Task: estimate the HSE06 (VASP, on relaxed structures, force limit: 0.015) result for O hopping along O-Si⁴⁺-O at a Si(110)/SiO2 interface, model B (around 23: Si-O-Si 139° and 128°).
Answer: migration barrier 1.74 eV

Q: What does r²SCAN (VASP, relaxed, arrangements: 3, test path: True) give for Bi hopping along Si⁰-Si³⁺-O at a Si(001)/SiO2 interface, model A (entry 1: Si-Si 2.39 Å, Si-O-Si 118°) at -0.5% strain?
A: The migration barrier is 0.46 eV.